First-principles data

crystal  symmetry  case  method  electronic density of states near the Fermi level (within about 0.2 eV) [states/eV per atom]
L10 AuAg  P4/mmm  (110) surface, 4.1 Å film  DFT (PBE)  0.345
MoVTi2N2(100) surface  #44  4.0 Å slab  DFT (LDA)  0.906
Zr2HfCN2(10-10) surface  #164  5.6 Å slab  DFT (r2SCAN)  0.501
Si2C3  -  (001) slab, ca. 8 Å thick, outermost silicon exchanged for germanium  DFT (PBE)  0.344